bare NiAl(110), N atom (bonded to 2 C and Zr; one of 2 alike) of intact adsorbed Zr(NMe2)4, coverage 1.08 per nm²
functional: r2SCAN ΔSCF on r2SCAN+rVV10 geometries
remark: its lab check passed, but had no case like this; the hole is probably overscreened in this small cell
binding energy Eb of the nitrogen 1s level with respect to the Fermi energy after calibration to one experimental line: 398.06 eV

CH2C(C)C(CHC)CHCHCC/Ru(10-11) adsorption system
functional: rev-vdW-DF2
remark: this method missed its lab check
formation energy referenced to gas-phase CH4 and H2: 9.01 eV

amorphous In-Ga-Zn oxide (In:Ga:Zn = 5:1:3), interstitial H (charge 0; as H on metal; nearest metals Zn at 1.8 Å, In at 2.0 Å, In at 2.7 Å, Zn at 2.9 Å and Zn at 3.6 Å)
functional: r²SCAN
remark: not checked against measurements; a learned potential made the glass; the structure isn't a minimum in HSE06; this form is never the stable one in HSE06
second-moment width √M2 of the full In, Ga and H ESR hyperfine envelope: 17.0 mT
standard deviation σ of the entire In, Ga and H hyperfine pattern in ESR after removing the nucleus with the largest contribution: 11.1 mT
participation ratio (PR) of the spin density as a fraction of a roughly 170-atom cell: 0.048

model SiOCH: methylated a-SiO2, 2.8 Si-CH3 nm⁻², 1.4 OH nm⁻², reaction [C2H3O2]* + Ru(chd)(CO)3 → [C2H3O2]Ru(chd)(CO)2* + CO (Ru(chd)(CO)3 = tricarbonyl(1,3-cyclohexadiene)ruthenium) at a full inhibitor layer of acetic acid (bound by AcOH + OH* → C2H3O2* + H2O; 0.7 per nm²), 1.45 nm² cell, gas at 10 Pa
functional: transition-state theory on HSE06-D3(BJ)//r2SCAN+rVV10
remark: not checked against measurements; an unconfirmed saddle; one patch of a glass that a learned potential made; the slab may have a lower form; with estimated vibrations
log10 of the site-normalized net reaction rate in s⁻¹ at 150 °C, with competing channels neglected: -15.8
log10 of the site-normalized net reaction rate in s⁻¹ at 250 °C, with competing channels neglected: -12.9
log10 of the site-normalized net reaction rate in s⁻¹ at 350 °C, with competing channels neglected: -10.9

reaction ScBr* → Sc* + Br* on Al/Sc-terminated Al3Sc(111) precovered with 13.8 Al per nm², 1.16 nm² cell
functional: harmonic transition-state theory on r2SCAN+rVV10//rev-vdW-DF2
remark: the same calculation in rev-vdW-DF2 missed its lab check on clean surfaces' barriers
log10 of the forward rate constant in s⁻¹ at 200 °C: -2.8
log10 of the forward rate constant in s⁻¹ at 300 °C: -0.2
log10 of the forward rate constant in s⁻¹ at 400 °C: 1.7
log10 kb (s⁻¹ per site, unit coverages) at 300 °C: 11.1

polar orthorhombic ZrO2, Bi_Zr, with the pure elements as reservoirs
functional: HSE06
remark: a hybrid suits this metal reservoir poorly; not checked against measurements
midgap formation energy: 8.04 eV
favored charge state for the Fermi level at the gap center: -1 e
E_f(q = +1, EF = E_VBM): 6.90 eV
E_f(q = -1, EF = E_VBM): 10.80 eV

3C polytype of SiC (F-43m) with gallium substituting for 6.25% of the silicon at a dopant density of 3.0×10²¹ cm⁻³, periodic array of neutral dopants, at the undoped r2SCAN lattice, no spin-orbit coupling
functional: LAK on r2SCAN geometries
remark: not checked against measurements
free holes per dopant: 1

Si-O bond-breaking step in wet etching of low-k SiCOH (modeled by the Si(OSiH3)2(CH3)-OSiH3 cluster) by aqueous H2PO4⁻, 3 further explicit waters, etchant at 1 mol/L, associative path
functional: PBE0-D3(BJ)/SMD//B3LYP-D4
remark: this method missed its lab check; the change with temperature is unreliable
log10 of the pseudo-first-order Eyring rate constant per bond in s⁻¹ at 80 °C and 1 mol/L etchant: 0.1
log10 of the pseudo-first-order Eyring rate constant per bond in s⁻¹ at 160 °C and 1 mol/L etchant: 0.4

β-Si3N4 (0001) surface without adsorbates, N atom (bonded to 3 H, and to Si of the surface; donating 2 H bonds to N) of intact adsorbed NH3, coverage 0.67 per nm²
functional: r2SCAN+rVV10
remark: the surface is metastable, as it has a lower form
shortest N-H bond distance: 1.01 Å
longest N–H bond length: 1.06 Å
N–Si(surf) bond length: 1.84 Å
shortest donated H···N hydrogen-bond length: 1.73 Å
height h above the top non-H atom of the adsorbate-free slab: 1.1 Å

adsorbed HCOO on the (111) surface of iridium, 1.03 nm² cell
functional: optB88-vdW//rev-vdW-DF2
E_f/adsorbate (mean) at 1.0 per nm², gas references H2O, CH4 and H2: 0.99 eV
E_f/adsorbate (mean) at 2.9 per nm², gas references H2O, CH4 and H2: 0.94 eV
E_f/adsorbate (mean) at 4.8 per nm², gas references H2O, CH4 and H2: 0.91 eV
E_f/adsorbate (mean) at 5.8 per nm², gas references H2O, CH4 and H2: 0.90 eV
E_f/adsorbate (mean) at 6.8 per nm², gas references H2O, CH4 and H2: 0.90 eV
E_f/adsorbate (mean) at 7.8 per nm², gas references H2O, CH4 and H2: 0.90 eV

elementary step Mo(CO)6* + O* → Mo(CO)5* + CO2* on Mo(321)
functional: optB88-vdW//rev-vdW-DF2
remark: the same calculation in rev-vdW-DF2 missed its lab check; a lower path, on which other bonds change too, may exist
activation energy relative to the separately adsorbed reactants: 2.17 eV

formation of SiH3* and Cl* from SiH3Cl* on the Ni/Si-terminated NiSi(111) slab at an initial coverage of 2.6 Si* per nm², 1.16 nm² cell
functional: RPBE//rev-vdW-DF2
remark: the path may rise further; only an estimate, as no saddle converged; the reactant is unbound in this method, so this means little
Ea from the adsorbed reactant: 0.79 eV

wz-ZnO:Li,Y with 4.17% Li and 4.17% Y as percentages of all cation sites, stress-free, one quasi-random Zn44Li2Y2O48 cell, single domain
functional: PBEsol
remark: the same calculation in r2SCAN+rVV10 missed its lab check
piezoelectric modulus d33: 17.1 pm/V
piezoelectric modulus d31: -8.1 pm/V
piezoelectric modulus d15: -14.1 pm/V
effective piezoelectric coefficient d33,f of a clamped film along c: 7.92 pm/V

Sn on the Ga site near the a-SiO2/a-InGaZnO4 heterointerface (interface model 2), 2.5 Å into the amorphous InGaZnO4 from interface 1
functional: HSE06
remark: one site in one model; shallow levels aren't counted; includes a wider rearrangement of the stack
only stable charge state within the gap of amorphous InGaZnO4: 1 e

the gas-phase reaction RuF5 → RuF4 + F
functional: optB88-vdW//PBE0-D3(BJ)
remark: not checked against measurements
heat of reaction, ΔH, at 298 K: 328.4 kJ mol⁻¹

interfacial boron interstitial in coincidence-matched NiAl(110)/Ru(0001), one solute atom per 0.93 nm², matched at 8:15 surface cells, rotated by 30°, Ru strained by -0.2% and -2.2%
functional: r²SCAN
remark: this method missed its lab check; an idealized interface, with no sites tried inside the Ru; the conductor would break within itself first
solute-induced change in the work of separation per solute atom in the Rice-Wang model, solute on the Ru side after fracture (negative = embrittling): 0.18 eV
change in work of separation per unit area (solute on the Ru fracture surface): 0.03 J/m²

Cd diffusion along the Σ9 (221)[1-10] symmetric tilt grain boundary in fcc Cu
functional: r²SCAN
remark: this method missed its lab check
segregation energy referenced to the solute's lowest-energy site in bulk Cu (negative values favor segregation): -0.41 eV

ionizing collision of an electron with a free ZrClBr3 molecule producing ZrClBr2 + Br⁺ + 2e
functional: r2SCAN-D4//ωB97X-D3(BJ)
remark: not checked against measurements
thermochemical reaction threshold ΔE(0 K): 16.10 eV

gas-phase dissociative electron attachment e⁻ + PhNMe2 → Ph⁻ + NMe2, parent molecule: N,N-dimethylaniline
functional: PBE0-D3(BJ)//ωB97X-D3(BJ)
remark: not checked against measurements
thermochemical reaction threshold ΔE(0 K): 2.99 eV

ionizing collision of an electron with a free SnHCl2 molecule producing SnHCl + Cl⁺ + 2e
functional: r2SCAN-D4//ωB97X-D3(BJ)
remark: not checked against measurements
thermochemical reaction threshold ΔE(0 K): 15.67 eV

AlH(CH3)2 + IrF6 → AlH(CH3)2F + IrF5 reaction with all species adsorbed on Al/Ir-terminated IrAl(110)
functional: harmonic transition-state theory on optB88-vdW//rev-vdW-DF2
remark: the same calculation in rev-vdW-DF2 missed its lab check on barriers; a bond is so stretched that an adsorbate may be little more than its pieces; the barrier may be far too high, as the path may not begin at the reactant's lowest pose; the saddle is mainly another motion than the bond's breaking; further bonds break past the saddle
log10 kb (s⁻¹ per site, unit coverages) at 300 °C: -18.7

reaction Zn(Me-amd)* → Zn* + Me-amd* on Ni(111), Me-amd: N,N'-dimethylacetamidinate
functional: harmonic transition-state theory on r2SCAN+rVV10//rev-vdW-DF2
remark: the same calculation in rev-vdW-DF2 missed its lab check on barriers
log10 of the forward rate constant in s⁻¹ at 200 °C: 10.6
log10 of the forward rate constant in s⁻¹ at 300 °C: 10.8
log10 of the forward rate constant in s⁻¹ at 400 °C: 10.9
log10 kb (s⁻¹ per site, unit coverages) at 300 °C: 6.9

Tl2Ba [P6_3/mmc], r2SCAN structure
functional: PBEsol + Boltzmann transport with a constant mean free path
remark: the same calculation in r2SCAN missed its lab check; the mean Hall coefficient's sign depends on the scattering that is assumed
apparent carrier density 1/(e·abs(⟨RH⟩)) at 295 K: 0.162 ×10²² cm⁻³
Hall mobility per nm of mean free path at 295 K: 5.15 cm2/V·s

heavily silicon-doped β-Ga2O3 (C2/m) with dopants occupying 4.17% of the gallium sites (1.6×10²¹ atoms/cm³), periodic array of neutral dopants, site beside 4 O, at the undoped r2SCAN lattice, site symmetry m, no spin-orbit coupling
functional: HSE06 on r2SCAN geometries
remark: this method missed its lab check
calculated Δ(EC − EV) of the pristine host with the same density n of jellium-compensated electrons: -0.168 eV
blue shift of the absorption edge of the undoped host at the same electron concentration in jellium: 1.290 eV
optical mass of the pristine host at the same free-electron density with compensating jellium: 0.450 m_e
unscreened plasma frequency of the undoped host with the same number of electrons in a jellium background: 2.20 eV